First-principles data

With r2SCAN meta-GGA, we obtain for Sr2MgNi4Ge3 in P-4m2 a nearest neighbours (Ni–Ge) of 2.40 Å, a nearest neighbours (Mg–Ni) of 2.52 Å and a nearest neighbours (Sr–Ni) of 3.20 Å.
Calculations on orthorhombic Mn2CoSn3 in Cmmm with r2SCAN meta-GGA yield a nearest neighbours (Mn–Co) of 2.69 Å, a nearest neighbours (Mn–Sn) of 2.69 Å and a nearest neighbours (Co–Sn) of 2.73 Å.
Calculations on tetragonal Ti5WCo4 in P4/mmm with r2SCAN meta-GGA yield a nearest neighbours (Ti–Co) of 2.58 Å and a nearest neighbours (Ti–W) of 2.70 Å.
With r2SCAN meta-GGA, we obtain for Pd2Cu3Ag2 in C2/m a nearest neighbours (Cu–Cu) of 2.56 Å, a nearest neighbours (Pd–Cu) of 2.56 Å and a nearest neighbours (Cu–Ag) of 2.67 Å.
With r2SCAN meta-GGA, we obtain for tetragonal Tl4CdV5O15Cl in P4 a nearest neighbours (V–O) of 1.58 Å, a nearest neighbours (Cd–O) of 2.24 Å, a nearest neighbours (Cd–Cl) of 2.59 Å and a nearest neighbours (Tl–O) of 2.72 Å.
Calculations on monoclinic Co2Rh3 in C2/m with r2SCAN meta-GGA yield a nearest neighbours (Co–Co) of 2.51 Å and a nearest neighbours (Co–Rh) of 2.54 Å.
With r2SCAN meta-GGA, we obtain for tetragonal SrNi4Ga8 in I4/mmm a nearest neighbours (Ni–Ga) of 2.51 Å and a nearest neighbours (Sr–Ga) of 2.98 Å.
With r2SCAN meta-GGA, we obtain for SrZn(SO4)2 in R-3 a nearest neighbours (S–O) of 1.48 Å, a nearest neighbours (Zn–O) of 2.10 Å and a nearest neighbours (Sr–O) of 2.79 Å.